First-principles data

## Mo₃Si (trimolybdenum silicide) (Pm3̄n), Cl at a vacancy trap on the Mo sublattice, Cl next to 6 Mo and 3 Si, including the vacancy's formation, Cl taken from HCl with release of H2, removed Mo referred to the pure element
r2SCAN meta-GGA results
remark: not checked against measurements
solution energy (without zero-point energy): 5.02 eV
solution energy (with zero-point energy): 5.02 eV

## Ag (Fm-3m), Al on Ag's site
optB86b-vdW on r²SCAN geometries results
remark: not checked against measurements
solution energy (against bulk Al): -0.34 eV

## RuTi (Pm3̄m), Re-on-Ru substitution (ReRu), rich limits set by the pure elements or spontaneous vacancies, ignoring other compounds
PBEsol on r²SCAN geometries results
remark: not checked against measurements
solution energy (Ru-rich, Re from bulk Re): 0.45 eV
solution energy (Ti-rich, Re from bulk Re): -1.06 eV

## IrO₂ (iridium dioxide) (P4₂/mnm), He at a vacancy trap on the Ir sublattice, He next to 6 O, including the vacancy's formation, He taken from He gas, removed Ir referred to the pure element
r²SCAN+rVV10 on rescaled r²SCAN geometries results
remark: not checked against measurements
solution energy (without zero-point energy): 5.00 eV
solution energy (with zero-point energy from r2SCAN): 5.10 eV

## interstitial Ca in amorphous Zn₂SiO₄, charge +2, Fermi level at mid-gap, mean over cells' lowest sites
r2SCAN meta-GGA results
remark: not checked against measurements; a learned potential made the glass
solution energy (against bulk Ca): -5.40 eV
solution energy (against a free Ca atom): -7.50 eV

## hydrogenated amorphous Si network (H₁₂Si₁₀₈) in which 10% of the atoms are H, one Xe atom, at one cell's lowest site, centred 2.47 Å from the nearest atom of the undisturbed glass, closest contact Xe to H 2.77 Å
r²SCAN+rVV10 results
remark: not checked against measurements; a learned potential made the glass
solution energy (from the free gas, negative if bound): -0.02 eV
zero-point correction to the solution energy: 0.01 eV

## single Rh interstitial in silicon-rich amorphous SiN:H with 13% H content, charge +3, Fermi level at mid-gap, mean over cells' lowest sites
r2SCAN meta-GGA results
remark: not checked against measurements; the glass is a bond-switching model
solution energy (against bulk Rh): 4.49 eV
solution energy (against a free Rh atom): -0.91 eV

## NiAl (Pm-3m), Cd on Ni's site
r2SCAN meta-GGA results
remark: not checked against measurements
solution energy (against bulk Cd and bulk Ni): 2.79 eV